## trigonal Zr$_4$SSe$_6$Te (P3m1)
r²SCAN+D3(BJ) results
formation energy: -1.5 eV per atom

## monoclinic TiWPt$_2$Si$_4$ (P2/m)
r²SCAN results
formation energy: -0.4 eV per atom

## orthorhombic Hf$_2$Ni$_2$SiGe$_3$ (Amm2)
LDA results
remark: doubtful: it includes the strain energy of another functional's geometry
formation energy: -0.5 eV per atom

## orthorhombic Ag$_2$SiSe$_2$S (Cmc2$_1$)
GGA-PBEsol results
formation energy: -0.3 eV per atom

## KBe4As3 (P4/mmm)
GGA-PBEsol results
formation energy: -0.3 eV per atom

## trigonal PdCu$_4$In$_3$ (P3m1)
PET-OMat-S (machine-learned potential) results
formation energy: 0.2 eV per atom

## trigonal Mg$_4$PbSiO$_8$ (P3m1)
r²SCAN results
formation energy: -2.5 eV per atom

## orthorhombic IrTl$_2$AsO$_8$ (Cmmm)
r²SCAN results
formation energy: -0.9 eV per atom

## Ta5VRhNi (P1), P1 order with 58% unlike pairs
optPBE-vdW results
remark: doubtful: it includes the strain energy of another functional's geometry
formation energy: -0.2 eV per atom

## orthorhombic Mg$_5$TeSe$_4$ (Immm)
GGA-PBEsol results
formation energy: -1.2 eV per atom

## tetragonal Sr$_2$ZrNbO$_6$ (I4/m)
GGA-PBEsol results
formation energy: -3.1 eV per atom

## cubic Cs$_2$CuIrBr$_6$ (Fm-3m)
GGA-PBEsol results
formation energy: -1.0 eV per atom

## cubic Pb$_2$CoNbO$_6$ (Fm-3m)
HSE results
remark: doubtful: it includes the strain energy of another functional's geometry
formation energy: -1.7 eV per atom

## rhombohedral CdHgSeTe (R3m)
PBEsol+D3(BJ) results
formation energy: -0.2 eV per atom

## rhombohedral Mg$_2$Zn$_3$Se$_3$Te$_2$ (R3m)
r²SCAN results
formation energy: -0.9 eV per atom

## orthorhombic TaSiC$_2$ (Pmm2)
GGA-PBEsol results
formation energy: 0.4 eV per atom

## rhombohedral Pt$_2$AgCu$_4$ (R3m)
SevenNet-0 (machine-learned potential) results
formation energy: 0.0 eV per atom

## monoclinic Fe$_2$Li$_6$CuAg (Cm)
LDA results
remark: doubtful: it includes the strain energy of another functional's geometry
formation energy: 0.2 eV per atom

## triclinic Al$_4$Si$_2$SeS (P1)
PET-OMAD-S (machine-learned potential) results
formation energy: -0.3 eV per atom

## hexagonal BaAu$_3$Ni$_2$ (P6/mmm)
MS1 results
formation energy: -0.3 eV per atom

## monoclinic BaSrO$_4$ (C2/m)
SevenNet-0 (machine-learned potential) results
formation energy: -1.9 eV per atom

## TaNbRu2Co4 (Pmm2)
GGA-PBEsol results
formation energy: -0.2 eV per atom

## rhombohedral Rb$_5$CuBiSb (R3m)
vdW-DF-cx results
remark: doubtful: it includes the strain energy of another functional's geometry
formation energy: -0.4 eV per atom

## tetragonal PbZn$_4$S$_5$ (I-4m2)
AM05 results
remark: doubtful: it includes the strain energy of another functional's geometry
formation energy: -0.6 eV per atom

## Co3Ag2Cu2 (Cm)
MACE-MPA-0 (machine-learned potential) results
formation energy: 0.3 eV per atom

## orthorhombic TiRuNi$_3$Al$_3$ (Amm2)
MACE-MPA-0 (machine-learned potential) results
formation energy: -0.6 eV per atom

## tetragonal ScPt$_2$Hg (P4/mmm)
WC results
formation energy: -0.7 eV per atom

## orthorhombic HfWV$_2$Si$_4$ (Pmm2)
r²SCAN results
formation energy: -0.2 eV per atom

## NbNi2Al3 (P4/mmm)
RPA@r²SCAN results
formation energy: -0.5 eV per atom

## orthorhombic CdNiO$_2$ (Pmmm)
HSE results
formation energy: -1.1 eV per atom

## LiCdPS4 (I-4)
HSE results
formation energy: -0.7 eV per atom

## orthorhombic MnAl$_2$Ge (Cmcm), ferromagnetic configuration
r²SCAN results
remark: doubtful
formation energy: -0.1 eV per atom